Computed values

[vdW-DF2] Sn2CAs4 [Aea2]: density of electronic states g(E) within roughly 0.4 eV on either side of the Fermi level = 0.261 states/eV per atom
[BEEF-vdW] MoRuCoSi₃ [Pmm2, orthorhombic]: density of electronic states g(E) within roughly 0.4 eV on either side of the Fermi level = 0.474 states/eV per atom